DFT results

Task: estimate the PET-OMat-S (machine-learned potential) result for tetragonal Cr$_2$W (I4/mmm).
Answer: volume per atom 13.2 A^3/atom

Task: estimate the HSE06 result for tetragonal Ag$_5$Pt$_4$ (I4/mmm) (remark: doubtful: it includes the strain energy of another functional's geometry).
Answer: E$_{form}$ 0.00 eV per atom

Q: What does HSE06 give for a monoclinic SnZrSr$_2$O$_6$(010) slab (P2$_1$/c) (t$_{film}$ = 5.8 Å)?
A: The IP is 6.02 eV.

Task: estimate the r2SCAN result for an orthorhombic Ga$_5$PdPtCa(100) slab (Imm2) (t$_{film}$ = 9.8 Å).
Answer: work function φ 4.17 eV